DFT results

Q: What does HSE06 hybrid DFT give for Zr3In2Al(110) (P4/mmm) (6.5 Å film)?
A: The calculated energy gap is 0.00 eV.

Q: What does DFT-LDA give for Y3Ru2Al9 (Immm)?
A: The mean density of states in a window of roughly ±0.4 eV centred on EF is 0.417 states/eV per atom.

Q: What does HISS give for the Al_Ni defect in MoRu2Ni (P4/mmm) (1 in 8)?
A: The mean density of states in a window of roughly ±0.4 eV centred on EF is 0.439 states/eV per atom.

Task: estimate the r2SCAN meta-GGA result for the (110) surface of Pb4CdS5 (I4) (19.4 Å film).
Answer: calculated minimum direct band gap 1.532 eV